[r2SCAN-D4/SMD//B3LYP-D4] reaction of the OH⁻ anion with AlCl2(H2O)–NHAl(OH)2(H2O) (model compound for AlN) that cleaves the Al–N linkage in water, 3 additional explicit water molecules, 1 M etchant, hydrolysis (remark: this method missed its lab check; the change with temperature is unreliable; the metal has fewer neighbors than in many solids, so may react far more easily than its film; the metal may hold too few waters; ωB97M-V's barriers on metals are below measured ones; forms with a further bridge, which can be much lower, were left out): log10 of the per-bond transition state theory rate in s⁻¹ at 80 °C in 1 M etchant = 7.5
[DLPNO-CCSD(T)/CBS//B3LYP-D4 plus ωB97M-V/SMD solvation] reaction of the OH⁻ anion with SiH2(GeH3)–GeH3 (model compound for SiGe) that cleaves the Si–Ge linkage in water, no added explicit waters, c(etchant) = 1 mol dm⁻³, via an associative pathway (remark: this method missed its lab check; the change with temperature is unreliable; with so few waters the barrier may be far off; ωB97M-V's barriers for Ge and SiGe are far above those from measured etch rates): log10 of the per-bond transition state theory rate in s⁻¹ at 80 °C in 1 M etchant = 7.2